Compound  Space group  System  Functional  Remark  Result
amorphous TiO2 surface bearing 4.1 OH groups per nm²  -  reaction C4H9S* + H2 → BuSH + H* at a full inhibitor layer of butanethiol (bound by BuSH + OH* → C4H9S* + H2O; 2.7 per nm²), lateral cell area: 1.46 nm²  HSE06-D3(BJ)//r2SCAN+rVV10  r2SCAN+rVV10 missed its lab check on layers' densities and losses; one patch of a glass that a learned potential made  activation energy from the adsorbed state 0.93 eV; apparent activation energy relative to the separated reactants 0.81 eV; reaction energy from the separated reactants to the adsorbed products 0.61 eV; ΔEr for non-interacting reactants going to non-interacting products 1.81 eV; byproduct desorption energy, E_des 1.21 eV
amorphous In-Ga-Zn-O (In:Ga:Zn = 3:2:1)  -  O atom (bonded to 1 In, 1 Ga and 1 Zn at 1.85 to 2.16 Å) (the lower in coupling of 2 such), melt-quench model no. 1, without defects  r2SCAN with semicore states  such values missed their lab check; a learned potential made the glass  ¹⁷O quadrupole coupling C_Q (eQV_zz/h) 5.57 MHz
4H-CSi  -  H–O complex (H_i–O_i), 4H polytype, charge -1, Cs symmetry, local vibrational mode: the 3rd highest of 4  DFT (r2SCAN)  the structure may be metastable in r2SCAN  change in harmonic wavenumber upon deuteration at the defect's H site -345.6 cm⁻¹; H/D wavenumber ratio in the harmonic approximation on deuteration of the defect 1.344
otherwise hydrogen-covered silicon (110) face  -  band of the Ge-Cl stretch of Cl bonded to Ge (mixed with the motion of the slab's own bonds; one mode per cell) at the reacting site after the step SiH2Cl2(g) → SiH2Cl* + Cl* (at two bonded surface atoms (bare Ge and bare Ge)), lateral cell size 1.3 nm²  DFT (PBEsol)  the product may have lower forms; less sure, as it couples to atoms that were held  harmonic vibrational frequency 359 cm⁻¹
I overlayer of adatoms on Si-terminated TaSi2(10-12)  -  simulation cell of 1.53 nm² in the surface plane  rev-vdW-DF2  -  work function Φ at 5.2 nm⁻² 4.65 eV; average Bader charge per adsorbate at a coverage of 5.2 nm⁻² -0.39 e; work function Φ at 6.5 nm⁻² 4.92 eV; average Bader charge per adsorbate at a coverage of 6.5 nm⁻² -0.38 e
rhombohedral O6Pb2TiZr  R3m, #160  N at an interstitial site (N_i)  DFT (r2SCAN)  -  shortest N–O bond length, q = +3 1.29 Å; shortest N–O bond length, q = 0 1.36 Å; shortest N–O bond length, q = -1 1.46 Å
Ru(0001) slab with an ordered (2×2) overlayer of O adatoms in threefold hcp positions (¼ monolayer)  -  C atom (bonded to 3 H and N; one of 2 alike) of intact adsorbed HNMe2, surface coverage 0.99 nm⁻²  PBEsol ΔSCF on r2SCAN+rVV10 geometries  its lab check passed, but had no case like this  binding energy of the C 1s photoemission line (zero at the Fermi level, calibrated using one measured line) 285.35 eV
V_O + 2 H near the a-Al2O3/a-InGaZnO4 interface  -  2.4 angstroms inside the InGaZnO4 (amorphous) from interface 1  HISS  one site in one model; a nearby site is lower; a lower state of another sort isn't counted; a lower structure may be missing; not checked against measurements  energy released on binding 2 free H atoms at constant charge +2 6.20 eV
reaction Ti(N(CH3)2)2(CH3)Cl* → Ti(N(CH3)2)2Cl* + CH3* on Al-terminated γ-TiAl(110)  -  -  optB88-vdW//rev-vdW-DF2  this method puts whole depositions too far uphill  ΔrE for separately adsorbed species -0.01 eV
amorphous In-Ga-Zn-O (In:Ga:Zn = 2:2:1)  -  In atom (bonded to 6 O at 2.10 to 2.31 Å), melt-quench model no. 4, without defects  DFT (r2SCAN)  such values missed their lab check, which had only other elements; a learned potential made the glass  quadrupole coupling constant C_Q of ¹¹⁵In 148 MHz; EFG tensor asymmetry 0.81
LiAg2Ge  Fm-3m  -  DFT (PBEsol)  not checked against measurements  specific Sharvin conductance, (001) plane 0.645 ×10¹⁵ S/m²; specific Sharvin conductance, (110) plane 0.641 ×10¹⁵ S/m²; specific Sharvin conductance, (111) plane 0.646 ×10¹⁵ S/m²; mean ballistic G/A, averaged over all planes 0.643 ×10¹⁵ S/m²
beta-N4Si3  -  Fe incorporated on the Si sublattice (Fe_Si), charge state -2, 4 unpaired electrons, free-carrier scattering neglected, defect concentration 1 × 10²⁰ cm⁻³, directionally averaged  HSE06 (partly with r2SCAN force constants) + T-matrix and Boltzmann transport  the same calculation in r2SCAN missed its lab check on dopants that give free carriers; the defect's scattering is probably a little low; leaves out scattering by the defect's spin or reorientation; may not be converged in the phonon mesh; this method makes the pure crystal's conductivity far too high; a defect's relative effect may be much too large  lattice thermal conductivity reduction at 300 K 65 %
gaseous FeCpMe(CO)⁻  -  doublet, anion of: carbonyl(cyclopentadienyl)(methyl)iron  ωB97M-V//ωB97X-D3(BJ)  -  E_elec(S = 3/2) − E_elec(S = 1/2) 0.35 eV
amorphous Ga-Zn mixed oxide with a molar Ga-to-Zn ratio of 2:1  -  O atom (bonded to 2 Ga and 1 Zn; 2.65 Å from the defect) at interstitial H (charge -1; as H on metal; nearest metals Ga at 1.6 Å, Ga at 2.1 Å, Ga at 2.9 Å, Zn at 3.1 Å and Zn at 3.2 Å)  DFT (r2SCAN)  not checked against measurements; a learned potential made the glass; usually not the lowest form at this charge; includes a lasting rearrangement of the glass; without the cell's charged background, about 0.2 eV higher per unit of positive charge; with the core hole its sign may differ  O 1s binding energy shift in the initial-state approximation, relative to the O mean in the pristine film -0.04 eV; initial-state O 1s core-level shift (CLS) from the same atom's binding energy in the pristine structure 0.00 eV
α-cristobalite SiO2(101) surface with 4.9 single silanol groups per nm²  -  band of the O-H stretch of OH bonded to Hf and Si (one mode per cell) at the reacting site before the step Hf-O-H* + ZrCl4 → Hf-O-ZrCl3* + HCl (earlier: HfCl4 binds at O-H and loses Cl as HCl, then H2O replaces the grafted group's Cl with OH, releasing HCl (three times)), lateral cell size 1.6 nm²  rev-vdW-DF2  -  mean length of the bonds involved in the stretch 0.979 Å
tetragonal IrZr2  I4/mcm, #140  r2SCAN-optimized geometry  r2SCAN + Boltzmann transport with a constant relaxation time  this method missed its lab check on Hall coefficients for a constant mean free path; the lattice has imaginary phonons at 295 K in one or more functionals; the mean Hall coefficient's sign depends on the scattering that is assumed  weak-field ordinary Hall coefficient at 295 K with the magnetic field along the a axis 3.42 ×10⁻¹⁰ m³/C; ordinary Hall resistivity per unit field ρH/B at 295 K for weak B along c (negative for electron-like conduction) -4.46 ×10⁻¹⁰ m³/C; ordinary Hall coefficient R0 in the weak-field limit at 295 K, averaged over directions (negative for electron-like carriers) 0.796 ×10⁻¹⁰ m³/C
PH3 adsorbed on Ni-terminated δ-Ni2Si(100) (axes b < a < c)  -  -  detailed balance with unit sticking on r2SCAN+rVV10//rev-vdW-DF2  the same calculation in rev-vdW-DF2 missed its lab check on binding energies  base-10 logarithm of the desorption rate constant in s⁻¹ at 200 °C -1.9; base-10 logarithm of the desorption rate constant in s⁻¹ at 300 °C 1.1; base-10 logarithm of the desorption rate constant in s⁻¹ at 400 °C 3.1
amorphous In-Ga-Zn-O (In:Ga:Zn = 1:2:1)  -  In atom (neighbours O at 2.05, 2.24, 2.26, 2.29 and 2.57 Å; nearest metal Ga at 2.90 Å; 1.96 Å from the defect) with the most spin in its sphere at an O vacancy (charge +1; the missing O was bonded to 3 In; nearest metals In at 2.0 Å, In at 2.2 Å, In at 2.8 Å, Ga at 3.3 Å and Ga at 3.9 Å)  HSE06 on r2SCAN geometries  a learned potential made the glass; this form is never the stable one in HSE06  local s spin magnetization inside the PAW sphere 0.110 electrons; p contribution to the atom's net spin in its projector augmented-wave (PAW) sphere 0.053 electrons; local d spin magnetization in the PAW sphere 0.009 electrons
O vacancy in the vicinity of the a-InGa3Zn2O8/a-HfO2 interface  -  0.9 Å into the amorphous HfO2 from interface 2, total charge +1, reaction: H in the O vacancy → the vacancy + H on a nearby anion  HISS + transition-state theory with a kT/h prefactor  one path at one site in one model; not checked against measurements  common logarithm of the forward rate coefficient in s⁻¹, with zero-point correction, at 125 °C -8.9; common logarithm of the forward rate coefficient in s⁻¹, with zero-point correction, at 400 °C 0.2
amorphous In-Ga-Zn-O (In:Ga:Zn = 3:1:1)  -  O atom (bonded to 4 In; 2.65 Å from the defect) at an O vacancy holding two H (charge +2; as one H on metal and a hydroxyl; the missing O was bonded to 1 In and 3 Zn; nearest metals In at 2.0 Å, Zn at 2.1 Å, Zn at 2.3 Å, Zn at 2.8 Å and Zn at 3.1 Å)  LAK on r2SCAN geometries  such values missed their lab check; a learned potential made the glass  ¹⁷O quadrupole coupling C_Q (eQV_zz/h) 3.32 MHz
gas-phase DEA channel As(SH)2 + e⁻ → As(SH) + SH⁻  -  -  PBE0-D3(BJ)//ωB97X-D3(BJ)  not checked against measurements  thermochemical threshold Eth(0 K) 0.40 eV
silicon-doped HfO2, orthorhombic, space group Pbcn (No. 60), 3.12% cation-site doping  -  σ = 0, single SQS configuration, Hf31SiO64  DFT (r2SCAN)  not checked against measurements  pseudocubic lattice parameter, shortest axis 4.886 Å; intermediate pseudocubic lattice parameter 5.193 Å; longest pseudocubic axis 5.710 Å
monoclinic GaInO4Zn  P2/m, #10  antisite Zn on the In sublattice (Zn_In), Ga and Zn ordered in rows, charge 0, spin 1/2, on the In site with 6 O at a mean 2.19 Å, about C2h symmetry, nucleus: O with 2 Zn at 2.00 to 2.04 Å and 2 In at 2.18 Å, with the most spin, mean of 4 alike  r2SCAN on HSE06 geometries  in a test radical the isotropic part was over 25% off the all-electron value  isotropic part of the ¹⁷O hyperfine tensor -24.4 MHz; anisotropic ¹⁷O hyperfine coupling constant b (A∥ = a + 2b) -24.4 MHz
reactant complex (RC) of the silylation ScBr3(g) + SiH2Cl2(g) → Sc(SiHCl2)Br2(g) + HBr(g)  -  calculated as a singlet  PW6B95-D3(BJ)//ωB97X-D3(BJ)  not checked against measurements  enthalpy minus the summed enthalpies of the isolated reactants, all at 298 K -69.5 kJ mol⁻¹
the aqueous cleavage of the Si-O bond of SiF3-OSi(CH3)3 (a cluster model of a silylated oxide or low-k film) by acid hydrolysis with H3O⁺  -  3 further explicit waters, etchant at 1 mol/L, associative path  r2SCAN-D4/SMD//B3LYP-D4  this method missed its lab check; the vibrations don't confirm a saddle  Gibbs free energy change at 25 °C on going from the separated reactants to transition state 4 (breaking of the Si-O bond) 68.4 kJ mol⁻¹
sinoite (N2OSi2)  -  Zn incorporated on the Si sublattice (Zn_Si)  hybrid DFT (HSE06)  -  lowest stable charge state -2 e
substitutional Si on the W site in freestanding WSi2N4 monolayer  -  -  hybrid DFT (HSE06)  not checked against measurements  formation energy when neutral (from diamond-structure Si and bcc W) 4.70 eV
SiH3(ads) on Ir(111)  -  -  optB88-vdW//rev-vdW-DF2  the same calculation in rev-vdW-DF2 missed its lab check; some starts fell apart, so it may be short-lived  formation energy relative to SiH4(g) and H2(g) -1.11 eV
wurtzite AlN  -  Be–vacancy complex (Be_Al–v_Al), μ_tot(q = +2) = 2 μB, μ_tot(q = +1) = 1 μB  hybrid DFT (HSE06)  the same atoms are lower as another defect  ΔQ (+2/+1) 1.15 amu^½ Å; maximum atomic displacement between charge states +2 and +1 0.12 Å
splitting of chemisorbed CH3C(CH2)CH3 into adsorbed CH3C(CH2)CH2 and a hydrogen adatom on Al-terminated θ-CuAl2(001)  -  -  RPBE//rev-vdW-DF2  not checked against measurements  ΔrE for separately adsorbed species 0.20 eV
bare Rh(111)  -  N atom (bonded to 2 H and C, and to Rh of the surface) of intact adsorbed aniline, coverage 1.01 per nm²  r2SCAN on r2SCAN+rVV10 geometries  -  net Bader charge of the nitrogen atom in the ground state -1.19 e; final-state Bader charge of N, including the core-hole charge -1.25 e; number of electrons gained by the adsorbate on core-hole formation from Bader analysis, which overestimates the charge transfer 0.69
amorphous In-Ga mixed oxide with a molar In-to-Ga ratio of 1:1  -  In atom (bonded to 6 O; 3.30 Å from the defect) at interstitial H (charge -1; as a hydroxyl; nearest metals Ga at 2.5 Å, In at 2.6 Å, In at 2.8 Å, In at 2.9 Å and In at 3.0 Å)  DFT (r2SCAN)  such values missed their lab check, which had only other elements; a learned potential made the glass; metals trap two of the electrons, and in HSE06 such forms are almost never as stable as charge +1; includes a lasting rearrangement of the glass  quadrupole coupling constant C_Q of ¹¹⁵In -93 MHz; EFG tensor asymmetry 0.12